When gamma-CuBr (under 1 GPa pressure) is calculated with DFT (PBEsol), the shear modulus (Hill average) is 12.13 GPa, the Young's modulus (Hill average) is 34.09 GPa, the elastic constant C11 is 68.90 GPa, the elastic constant C12 is 55.76 GPa and the elastic constant C44 is 18.26 GPa. Measurements on CuBr (F-43m) at ambient pressure find a C11 of 43.5 GPa, a C12 of 34.9 GPa and a C44 of 14.7 GPa.

We ran mBEEF on Cu₂NiSiSe₂Te₂ in C2 (remark: doubtful: it includes the strain energy of another functional's geometry) and found that its formation energy is -0.16 eV/atom.

When BiTeF in P63mc (-2% biaxial strain in the (0001) plane) is calculated with DFT (PBEsol), the static dielectric constant is 27.4.

When K3O4Br in I4/mmm is calculated with r2SCAN meta-GGA, the density is 2.423 g/cm³, the mean distance to the nearest neighbour is 2.016 Å, the lattice constant a is 4.257 Å, the lattice constant c is 19.75 Å and the mean distance from the Br site to its 6 nearest neighbours is 3.106 Å.

When Hf₂NbC₃ (hafnium niobium carbide) in P-3m1 is calculated with MS-B86bl, the calculated band gap is 0.00 eV.

When intermetallic BaSrZn in F-43m is calculated with AM05 (remark: without LO-TO splitting), the highest zone-center phonon frequency is 98 cm-1.

When CdHfN2 in R-3m (+1.6% biaxial strain in the (0001) plane) is calculated with SCAN+rVV10, the calculated band gap is 1.99 eV.

We ran HSE06 hybrid DFT on intermetallic TiPtAg in I4mm and found that its volume is 16.1 Å³/atom.

When AgCu2Sn in Ama2 is calculated with DFT (PBEsol), the elastic Debye temperature is 255.7 K.

We ran r2SCAN+D3(BJ) on TaPtSe₃Te in Cm and found that its lattice constant a is 14.01 Å, its lattice constant b is 3.639 Å, its lattice constant c is 6.154 Å, its density is 8.708 g/cm³, its mean distance to the nearest neighbour is 2.543 Å and its β of the conventional cell is 115.8 °.

We ran MACE-MPA-0 (machine-learned potential) on MgTi2C in P63/mmc (remark: without LO-TO splitting) and found that its highest zone-center phonon frequency is 540 cm-1.

When CsCd2GaSe4 in I-42m is calculated with DFT (PBEsol) (remark: doubtful: a reported test of magnetic order or of stability may not show what is said of it), the volume is 28.8 Å³/atom.

When intermetallic Zn₃In in R-3m is calculated with DFT-LDA, the density of states within about 0.2 eV of the Fermi level is 0.312 states/eV per atom and the mean Fermi velocity is 12.27 10⁵ m/s.

We ran HSE06 hybrid DFT on intermetallic Ti₅Fe in P4/mmm and found that its volume is 15.7 Å³/atom.

When intermetallic LaAg₂Al in Fm-3m is calculated with DFT (PBEsol), the volume is 21.3 Å³/atom.

We ran optPBE-vdW on Bi₂STeCl₂ in P3m1 and found that its formation energy is -0.74 eV/atom.